DFT results

We ran r2SCAN on strontium oxide (SrO3) [Aea2, orthorhombic] and found that its electron band mass is 1.26 m0.

We ran PBEsol on copper cadmium gallium sulfide (CuCdGaS3) [Cm, monoclinic] (remark: doubtful: the gap is so narrow that the bands may be inverted) and found that its electron band mass is 0.08 m0.

We ran MVS on Lu2S2BrI [Pmm2, orthorhombic] and found that its electron band mass is 0.60 m0.

When Cu2AlGaSe2Te2 [C2, monoclinic] is calculated with r2SCAN, the electron band mass is 0.12 m0.

We ran PBEsol on Cs2RbGaF6 [C2/m] and found that its electron band mass is 0.45 m0.

When K2ZrClI3Br2 [Cm, monoclinic] is calculated with PBEsol (remark: doubtful), the electron band mass is 1.18 m0.

When gold aluminum sulfide (AuAlS2) [R-3m, rhombohedral] is calculated with MN15-L, the electron band mass is 0.33 m0.

We ran LDA on beryllium magnesium tin phosphide (BeMgSn2P4) [I-42m, tetragonal] and found that its electron band mass is 0.15 m0.